Simulation summary

With r2SCAN+rVV10 with HSE06 band edges, we obtain for Bi2Al4O9(100) with a monoclinic Al2O3(100) overlayer a VBO (Al2O3 − Bi2Al4O9) of -2.35 eV and a CBO (Al2O3 − Bi2Al4O9) of 0.432 eV.
With r2SCAN+rVV10 with HSE06 band edges, we obtain for CuGaO2(01-12) with a Ba2SnO4(001) overlayer a VBO (Ba2SnO4 − CuGaO2) of -1.54 eV and a CBO (Ba2SnO4 − CuGaO2) of 0.443 eV.
Calculations on F-43m GaSb(100) on I4/mmm OsAl2(001) with r2SCAN+rVV10 with HSE06 band edges yield a VBO (GaSb − OsAl2) of 0.615 eV and a CBO (GaSb − OsAl2) of 0.195 eV.
With r2SCAN+rVV10 with HSE06 band edges, we obtain for F-43m BP(110) on Ia-3 La2O3(110) a VBO (BP − La2O3) of 0.964 eV and a CBO (BP − La2O3) of -2.00 eV.
With r2SCAN+rVV10 with HSE06 band edges, we obtain for InSb(110) with a cubic LaAlO3(110) overlayer a VBO (LaAlO3 − InSb) of -3.17 eV and a CBO (LaAlO3 − InSb) of 1.61 eV.
Calculations on F-43m InAs(110) on P63mc BeO(11-20) with r2SCAN+rVV10 with HSE06 band edges yield a VBO (InAs − BeO) of 3.31 eV and a CBO (InAs − BeO) of -5.99 eV.
Calculations on BeO(10-10) with a ZnCN2(100) overlayer with r2SCAN+rVV10 with HSE06 band edges yield a VBO (ZnCN2 − BeO) of 1.17 eV and a CBO (ZnCN2 − BeO) of -3.51 eV.
With r2SCAN+rVV10 with HSE06 band edges, we obtain for c-BN(110) with a hexagonal MoTe2(0001) overlayer a VBO (MoTe2 − BN) of 2.76 eV and a CBO (MoTe2 − BN) of -1.82 eV.
Calculations on tetragonal BaTiO3(110) with a cubic GaN(110) overlayer with r2SCAN+rVV10 with HSE06 band edges yield a VBO (GaN − BaTiO3) of 1.63 eV and a CBO (GaN − BaTiO3) of 1.35 eV.
With r2SCAN+rVV10 with HSE06 band edges, we obtain for ZnGa2O4(111) with a ScAl3C3(0001) overlayer a VBO (ScAl3C3 − ZnGa2O4) of 4.27 eV and a CBO (ScAl3C3 − ZnGa2O4) of 0.576 eV.
Calculations on R-3m NaYS2(0001) on P63/mmc BaAgSb(10-10) with r2SCAN+rVV10 with HSE06 band edges yield a VBO (NaYS2 − BaAgSb) of -2.05 eV and a CBO (NaYS2 − BaAgSb) of 0.780 eV.
With r2SCAN+rVV10 with HSE06 band edges, we obtain for MgS(100) with a TeO2(100) overlayer a VBO (TeO2 − MgS) of -1.07 eV and a CBO (TeO2 − MgS) of -0.780 eV.
Calculations on CuGaSe2(110) with an YNiBi(110) overlayer with r2SCAN+rVV10 with HSE06 band edges yield a VBO (YNiBi − CuGaSe2) of 0.757 eV and a CBO (YNiBi − CuGaSe2) of -0.387 eV.
Calculations on I-42d CuGaS2(101) on I4/mcm SrS2(100) with r2SCAN+rVV10 with HSE06 band edges yield a VBO (CuGaS2 − SrS2) of -0.288 eV and a CBO (CuGaS2 − SrS2) of -0.480 eV.
With r2SCAN+rVV10 with HSE06 band edges, we obtain for Ba2ZrS4(001) with a CaMoO4(001) overlayer a VBO (CaMoO4 − Ba2ZrS4) of -3.02 eV and a CBO (CaMoO4 − Ba2ZrS4) of 0.439 eV.
Calculations on Sc4C3(100) with a Cs2S(100) overlayer with r2SCAN+rVV10 with HSE06 band edges yield a VBO (Cs2S − Sc4C3) of -1.65 eV and a CBO (Cs2S − Sc4C3) of 0.599 eV.